| Formula | Space group | Theory | Average nearest-neighbor distance around Zr (CN = 9) [Å] |
|---|---|---|---|
| Ga4ScZr2HfSb4 | Imm2, No. 44 | r2SCAN | 2.959 |